Crystal & Symmetry & System & Method & Remark & Result \\
\hline
Y replacing a host Hf atom at the head-to-tail 90° domain wall lying in the (011) plane of orthorhombic HfO$_2$ (Pca2_1, No. 29) & - & b↔c twin, twin operation (a,c,b), charge state -1, defect at (0.5, 0.5, 0) in the nonpolar parent cell, wall area 74 Å² per defect, O atoms remain in their cation tetrahedra during wall motion & LDA on r2SCAN+rVV10 geometries & not checked against measurements; the periodic cell distorts the wall's potential step; the wall slides freely from some places; uncorrected for its images' field, which can attract the wall & highest overall energy barrier for domain-wall motion past the defect in the easier direction 0.193 eV; overall energy barrier for the domain wall to pass the defect, harder direction 0.215 eV \\
freestanding HfO$_2$ membrane with (011) faces and 8 cation layers, derived from the polar oIII polymorph (Pca2_1) & - & P along [001], double-sided H$_2$O adsorption (4 per face) with 1 H⁺ removed at P+ and re-adsorbed at P−, all per 37 Å² cell & r2SCAN+rVV10 & not checked against measurements & average bond length in cation layer 7 from the positive polar surface 2.133 Å; average bond length in cation layer 8 from the positive polar surface 2.121 Å \\
HfO$_2$:Ba (Pca2₁, 6.25% cation-site substitution, 3.12% of O sites vacant for charge balance) & - & zero external stress, random alloy modelled by one Hf$_{30}$Ba$_2$O$_{62}$ SQS & r2SCAN+rVV10 & - & volume/cation 33.76 Å^3; mean polar displacement of the anions from their fluorite sites 0.294 Å \\
amorphous InGaZnO$_4$ with a low mass density of 4.75 g cm⁻³ & - & O atom (bonded to 1 In, 1 Ga and 2 Zn at 1.89 to 2.41 Å), defect-free, melt-quenched sample 6 & LAK on r2SCAN geometries & such values missed their lab check; a learned potential made the glass & oxygen-17 quadrupolar coupling C_Q -2.75 MHz \\
pristine rhodium (111) substrate & - & N atom (bonded to 2 H, and to 2 Rh of the surface) of intact adsorbed NH2, at a coverage of 1.01/nm² & PBEsol ΔSCF on r2SCAN+rVV10 geometries & - & E$_B$(N 1s) (E$_F$ = 0, calibrated to one experimental line) 398.20 eV \\
Ru & #194 & Cr_Ru at the (0001) I2 stacking fault & RPBE on r2SCAN geometries & not checked against measurements; this method finds another magnetic state & segregation energy at the site closest to the fault plane (negative = bound) 0.048 eV \\
beta-Ga$_2$O$_3$ & - & $\mathrm{B_{Ga}}$, 4i Wyckoff site, 4 O neighbours, mean distance 1.85 Å & r2SCAN with HSE06 band edges & - & most positive thermodynamically stable charge state 1 e; lower limit of the stable charge states 0.00 e \\
alpha-Al$_2$O$_3$ & #167 & $\mathrm{Zr_{Al}}$, charge -1, spin 1, about C3 symmetry, nucleus: O with 4 Al at 1.84 to 2.00 Å, 3.2 Å from the atom with the most spin, mean of 3 alike & r2SCAN on HSE06 geometries & - & eQV_zz/h at the ¹⁷O nucleus 2.11 MHz; integrated spin magnetization in the atom's Voronoi volume 0.022 electrons \\
monoclinic ZrO$_2$ & #14 & $\mathrm{Mg_{Zr}}$, charge -1, spin 1/2, about C1 symmetry, nucleus: Zr with 7 O at 2.05 to 2.25 Å, 2.25 Å from the atom with the most spin & HSE06 & this charge is never the stable one & quadrupolar coupling constant of ⁹¹Zr -29.1 MHz; asymmetry parameter η 0.30; integrated spin magnetization in the atom's Voronoi volume -0.013 electrons; site-projected net spin of s character (PAW sphere) -0.002 electrons; N$_p$↑ − N$_p$↓ in the atom's PAW sphere -0.001 electrons; d-orbital spin population in the atom's PAW sphere -0.009 electrons \\
clean Si(001)-2×1 & - & reaction SnH4(g) → SnH3* + H* (dissociative adsorption) at neighbouring atoms of two dimers in one row (bare Si and bare Si), 2.36 nm² cell & transition-state theory on HSE06-D3(BJ)//r2SCAN+rVV10 & r2SCAN+rVV10 missed its lab check on barriers; a barrierless path may exist; a state with two lone dangling bonds may have a lower, spin-polarized form & log10 of the rate coefficient in s⁻¹ for crossing the barrier out of the adsorbed state at 400 °C 11.1; log10 of the rate coefficient in s⁻¹ for crossing the barrier out of the adsorbed state at 600 °C 11.3; log10 of the rate coefficient in s⁻¹ for crossing the barrier out of the adsorbed state at 800 °C 11.4; log10 of the rate coefficient in s⁻¹ for crossing the barrier out of the adsorbed state at 1000 °C 11.5 \\
amorphous In-Zn oxide (In:Zn = 1:1) & - & In atom (with a share of the trapped electrons; neighbours O at 2.06, 2.15 and 2.17 Å; nearest metal In at 2.78 Å; 2.25 Å from the defect) at interstitial H (charge -1; as a hydroxyl; nearest metals In at 2.3 Å, In at 2.7 Å, Zn at 2.8 Å, In at 2.8 Å and Zn at 3.0 Å) & LAK on r2SCAN geometries & such values missed their lab check, which had only other elements; a learned potential made the glass; it may ionize in a larger cell; metals trap two of the electrons, and in HSE06 such forms are almost never as stable as charge +1; includes a lasting rearrangement of the glass & QCC C_Q for In-115 -373 MHz; electric field gradient asymmetry parameter 0.66 \\
clean (110) surface of tungsten & - & reaction SiMe3Cl → C3H8ClSi* + H* (by C-H scission; SiMe3Cl = chlorotrimethylsilane), 1.13 nm² periodic slab, gas held at 10 Pa & transition-state theory on rev-vdW-DF2//r2SCAN+rVV10 & this method missed its lab check on sticking probabilities; assumes that the H is carried off; with estimated vibrations & log10 of the net rate per site in s⁻¹ at 150 °C, ignoring competing reactions 2.2; log10 of the net rate per site in s⁻¹ at 250 °C, ignoring competing reactions 1.9; log10 of the net rate per site in s⁻¹ at 350 °C, ignoring competing reactions 1.7; log10 of the net rate per site in s⁻¹ at 450 °C, ignoring competing reactions 1.5 \\
hcp Ru(0001) / 6 atomic planes of O-terminated rutile RuO2(100) / hcp Ru(0001) junction & - & layers bottom-up, 12:5:12 surface cells, max. strain 3%, close-packed directions parallel & GGA-PBEsol & the same calculation in r2SCAN missed its lab check; an idealized interface; a layer is distorted or partly rebuilt & interfacial adhesion energy of the top Ru on RuO$_2$ 2.52 J m-2 \\
transition state of the gas-phase protolysis Ru(C2H5)Cp(CO)2 + CH3OH → Ru(C2H5)(CH3O)(CO)2 + CpH & - & on the singlet potential energy surface & ωB97X-D3(BJ) & - & abs(ν$_{imag}$) 1156 cm^-1; net Hirshfeld charge on the first reactant moiety 0.08 e \\
an isolated pair of neutral Xe and Hf atoms & - & lowest electronic state found, classical scattering by the repulsive part of the potential, by centre-of-mass energy & scalar-relativistic MP2 & not checked against measurements & transport cross section at 100 eV 6.02 Å²; transport cross section at 300 eV 3.77 Å² \\
the reaction chain-C6* → CCCCC* + C* on Ni-terminated δ-Ni2Si(100) (axes b < a < c) & - & chain-C6: a chain of bare carbon atoms & r2SCAN+rVV10//rev-vdW-DF2 & not checked against measurements & ΔE$_r$ (each adsorbed species calculated separately) 0.78 eV \\